When the Rh2NiGe (110) surface (Fm-3m) (8.3 Å thick film) is calculated with HSE (remark: doubtful: the cells may be in different spin or electronic states, so their differences needn't come from the stated change), the magnetic moment is 0.5 Bohr magnetons per atom.

We ran PET-MAD-S 1.6 (machine-learned potential) on the BaPdCuSb2 (100) surface (P4/nmm) (9.3 Å thick film) and found that its surface energy is 0.7 J m-2.

We ran r²SCAN on neutral antisite Bi on the Te sublattice (BiTe) in La2BiTe (I41/amd) (supercell of 32 atoms) and found that its mean density of states in a window of roughly ±0.4 eV centred on E_F is 0.462 states/eV per atom.

We ran r²SCAN on the AlBiS2 (010) surface (P2/c) (10.5 Å thick film) and found that its mean density of states in a window of roughly ±0.2 eV centred on E_F is 0.099 states/eV per atom.

We ran HSEsol on HfZrO (P21/c) and found that its mean density of states in a window of roughly ±0.4 eV centred on E_F is 0.251 states/eV per atom.

We ran vdW-DF-cx on TaNb2W8 (C2/m) and found that its mean density of states in a window of roughly ±0.4 eV centred on E_F is 0.440 states/eV per atom.

When the Mg3IrAu2 (110) surface (P4/mmm) (8.8 Å thick film) is calculated with r2SCAN+SOC (remark: doubtful), the mean density of states in a window of roughly ±0.2 eV centred on E_F is 0.437 states/eV per atom.

When a sheet of TiMnS4 (P2/m) (2-layer-thick film) is calculated with PBEsol+SOC, the WF is 5.8 eV.

We ran AM05 on substitutional Cd on the Au site (CdAu) in Rh3AuZn4 (Pmmm) (1 of 4 replaced) and found that its mean density of states in a window of roughly ±0.4 eV centred on E_F is 0.341 states/eV per atom.

When substitutional W on the Ti site (WTi) (14-fold site) in Ti3MnRh2 (P4/mmm) (1 of 12 replaced) is calculated with HSE, the mean density of states in a window of roughly ±0.4 eV centred on E_F is 0.503 states/eV per atom.

We ran LDA on a sheet of CuBr2 (C2/m) (2-layer-thick film) and found that its mean density of states in a window of roughly ±0.2 eV centred on E_F is 0.674 states/eV per atom.

When Cd substituting for Mg in MgPt5As (P4/mmm) (1 in 4) is calculated with GGA-PBEsol, the mean density of states in a window of roughly ±0.4 eV centred on E_F is 0.453 states/eV per atom.

When substitutional Mo on the Hf site (MoHf) in Hf2S (P-3m1) (1 of 18 replaced) is calculated with r²SCAN, the mean density of states in a window of roughly ±0.4 eV centred on E_F is 0.404 states/eV per atom.

When the Sc2TaNbGe2 (001) surface (P-4m2) (7.4 Å thick film) is calculated with HSEsol, the WF is 2.4 eV.

We ran MS-PBEl on the CsRhSe2 (11-20) surface (R3m) (3.9 Å thick film) (remark: doubtful: it includes the strain energy of another functional's geometry) and found that its surface energy is 0.3 J m-2.

When the (001) surface of TlCl (Fm-3m) (15.8 Å film) is calculated with LAK, the conduction band minimum below the vacuum level is 2.7 eV.

When the La2PdNiCu (010) surface (P21/m) (6.2 Å thick film) is calculated with HSEsol, the mean density of states in a window of roughly ±0.2 eV centred on E_F is 0.483 states/eV per atom.

When BaMgSnAs2 (Cc) is calculated with GGA-PBEsol, the mean density of states in a window of roughly ±0.4 eV centred on E_F is 0.134 states/eV per atom.

We ran WC+SOC on Ti2GaN (P63/mmc) and found that its mean density of states in a window of roughly ±0.4 eV centred on E_F is 0.435 states/eV per atom.

We ran r²SCAN on SrCaY4O8 (Amm2) and found that its cell volume per atom is 15 Å3/atom.

We ran GGA-PBEsol on the InAs (001) surface (P42/mnm) (10.8 Å thick film) and found that its calculated minimum vertical band gap is 0.258 eV. As measured, bulk InAs (F-43m) has a band gap of 0.35 eV (298 K).

When CsKCa2Sb2 (P4mm) is calculated with GGA-PBEsol, the cell volume per atom is 40 Å3/atom.

We ran r²SCAN on Ta3Co6AsP5 (C2/m) (close pair) and found that its d_min(As–As) is 3.484 Å.

When Cs3RbKNaAs2 (P3m1) is calculated with MS1 (remark: doubtful: it includes the strain energy of another functional's geometry), the energy relative to the composition-weighted average of Rb4KNaAs2 and Cs4KNaAs2 in their P-6m2 forms is 3.178 meV per atom.

We ran PET-OMAD-S (machine-learned potential) on Pt2Pd5 (C2/m) (remark: without LO-TO splitting) and found that its maximum zone-center phonon frequency (no LO-TO splitting) is 214 cm⁻¹.

When a neutral Se vacancy in Pb4S3Se (Cmmm) (32-atom cell) is calculated with DSH, the calculated largest energy gap near the Fermi level is 0.216 eV and the calculated E_gap (HOMO-LUMO) is 0.000 eV.

We ran PET-OMat-S (machine-learned potential) on substitutional Nb on the Sc site (NbSc) (next to 10 Al and 3 Cu) in Sc2PdCuAl4 (Amm2) (1 of 8 replaced) and found that its substitution energy E_sub is 1.0 eV.

When substitutional Cu on the Au site (CuAu) in BaAu2Sn (P63/mmc) (25% Cu-doped) is calculated with TM, the mean density of states in a window of roughly ±0.4 eV centred on E_F is 0.448 states/eV per atom.

We ran HSE on PbCd3Se4 (Cm) and found that its calculated bandgap is 1.5 eV.

When Ta2Co (I4/mcm) is calculated with r2SCAN+SOC, the mean density of states in a window of roughly ±0.4 eV centred on E_F is 0.861 states/eV per atom.

We ran HSE on a neutral Au vacancy defect (VAu) (site 3 of 5) in MgAu14Al (P4/mmm) (supercell of 32 atoms) and found that its mean density of states in a window of roughly ±0.4 eV centred on E_F is 0.258 states/eV per atom.

We ran rVV10 on CaMgAg2Au3 (C2) (remark: doubtful: it includes the strain energy of another functional's geometry) and found that its formation enthalpy is -0.5 eV atom⁻¹.